the second transition state in the aqueous cleavage of the Al-F bond of AlF2(H2O)3-F by HF, 3 further explicit waters, etchant at 1 mol/L, a path on which the metal first binds the new group; at this point: Al-F breaks and H transfer by ωB97M-V/SMD//B3LYP-D4 -> Al-F WBO (bond to leaving group) 0.12, central Al atomic charge (IAO) 1.56 e, leaving-fluorine IAO charge -0.52 e